Simulation summary

With r²SCAN, we obtain for Cr₂Ir₃Pd₂Rh₉ (Fmm2, #42) a mean distance from Ir to its 12 nearest neighbours of 2.698 Å.
Calculations on Cu₂IrRh₄ (Imm2, #44) with r²SCAN yield a mean distance from Ir to its 12 nearest neighbours of 2.658 Å.
With r²SCAN, we obtain for IrRh₈RuV₂ (C2/m, #12) a mean distance from Ir to its 12 nearest neighbours of 2.655 Å and a mean distance from Ru to its 12 nearest neighbours of 2.651 Å.
Calculations on Co₅IrRh₂ (C222₁, #20) with r²SCAN yield a mean distance from Ir to its 12 nearest neighbours of 2.600 Å.
With PBEsol, we obtain for Fe₂Ir₂Pt₃Rh₂ (Cm, #8) (remark: not the ground state) a mean distance from Ir to its 12 nearest neighbours of 2.686 Å and a mean distance from Rh to its 12 nearest neighbours of 2.687 Å.
With PBEsol, we obtain for Fe₅GaIr₅Ni (P1, #1) (remark: not the ground state) a mean distance from Ir to its 12 nearest neighbours of 2.613 Å.
Calculations on Al₅Cu₃IrRu (Cm, #8) with r²SCAN yield a mean distance from Ir to its 12 nearest neighbours of 2.657 Å and a mean distance from Ru to its 12 nearest neighbours of 2.647 Å.
With r²SCAN, we obtain for Rh2Ir5Pt (C222) a mean distance from Ir to its 12 nearest neighbours of 2.716 Å.